Calculated properties

Calculations on a surface As atom (bonded to 3 Ga, and to Ti of the adsorbate; 0.2 Å below the adsorbate-free surface's top heavy atom) beside intact adsorbed Ti(NMe2)4 on clean GaAs(110) (coverage 0.74 per nm²) with PBEsol ΔSCF on r²SCAN+rVV10 geometries (remark: its lab check passed, but had no case like this; its calibration, in a metal, may not carry over) yield an E$_{B}$(As 3d5/2) (adsorbate-free surface E$_{vac}$ = 0, calibrated to one experimental line) of 45.32 eV.